DFT results

| Compound | Space group | Method | Remark | Formation energy from the elements [eV atom⁻¹] |
|---|---|---|---|---|
| Pd2CuAl3 | P-3m1 | HSE06 | doubtful: it includes the strain energy of another functional's geometry | -0.80 |
| Y3CTe | Cmcm | r2SCAN | - | -0.95 |